DFT results

1. tetragonal LaTc2Al2B (P4/mmm): r2SCAN meta-GGA average net Bader charge per La atom 1.50 e, average net Bader charge per Tc atom -1.23 e, average net Bader charge per Al atom 0.85 e, average net Bader charge per B atom -0.72 e
2. Ba6Au5Sb (Immm): r2SCAN meta-GGA Ba 5d partial density of states at the Fermi level per eV per Ba atom 0.93, Au 5d partial density of states at the Fermi level per eV per Au atom 0.046, Sb 5s partial density of states at the Fermi level per eV per Sb atom 0.025, Sb 5p partial density of states at the Fermi level per eV per Sb atom 0.31
3. monoclinic Y2MgMnO6 (C2/m): r²SCAN+U Weiss temperature -6.8 K
4. Sc3Hf (Pmm2): r2SCAN meta-GGA (ρλ)_max (worst transport axis) 39.7 ×10⁻¹⁶ Ω m²
5. orthorhombic La3IrIn2 (Cmmm): r2SCAN meta-GGA calculated SOC-corrected band gap 0.00 eV
6. trigonal Ce5Cu19P12 (P31m): r2SCAN meta-GGA formation energy -0.61 eV atom⁻¹
7. tetragonal Sc2MgIn9 (P4/mmm): r2SCAN meta-GGA main component V_zz of the EFG tensor at Sc -0.14 ×10²¹ V/m², EFG asymmetry (Sc) 0.00, abs(C_Q) for Sc 0.754 MHz, highest ν_NQR(Sc) 0.162 MHz, main component V_zz of the EFG tensor at Mg 0.28 ×10²¹ V/m², EFG asymmetry (Mg) 0.00
8. orthorhombic ZrNi2B2 (Cmc2_1): r2SCAN meta-GGA lightness in the CIE L*a*b* color space 79, a* -1, colour coordinate b* 8, chroma (C*_ab) 8
9. triclinic Cu13Ge2 (P-1): r2SCAN meta-GGA density of electronic states at ε_F 0.26 per eV per atom
10. orthorhombic Hf4Bi3S (Pmmn): r²SCAN+rVV10 main component V_zz of the EFG tensor at S -1.46 ×10²¹ V/m², EFG asymmetry (S) 0.64, abs(C_Q) for S 2.46 MHz, highest ν_NQR(S) 1.31 MHz
11. tetragonal CeOF (P4/nmm): r²SCAN+U site-resolved magnetic moment (Ce) 0.93 μ_B
12. hexagonal Ca3PdIn3Ge2 (P-62m): r2SCAN meta-GGA bulk modulus K 62 GPa
13. monoclinic Mg2ScUN4 (P2/m): r2SCAN meta-GGA DOS effective mass m_d* of the conduction band 11 m_0, effective density of states in the conduction band at 300 K 8.6e+20 cm⁻³, energy separation to the next conduction band of the same spin 0.00 eV, effective hole mass 17 m_0, valence-band density-of-states effective mass 17 m_0, effective DOS N_v (T = 300 K) 1.7e+21 cm⁻³
14. hexagonal RaGdSi4N7 (P6_3mc): r2SCAN meta-GGA conduction-band effective mass 0.48 m_0
15. rhombohedral La2Te3 (R-3c): r²SCAN+rVV10 main component V_zz of the EFG tensor at La 0.94 ×10²¹ V/m², EFG asymmetry (La) 0.00, abs(C_Q) for La 4.70 MHz, highest ν_NQR(La) 1.01 MHz, main component V_zz of the EFG tensor at Te -5.32 ×10²¹ V/m², EFG asymmetry (Te) 0.03
16. hexagonal CuAl (P-6m2): r2SCAN meta-GGA spectral extent of optical hyperbolicity 0.00 eV, interband ε_2 averaged over 800–2500 nm 42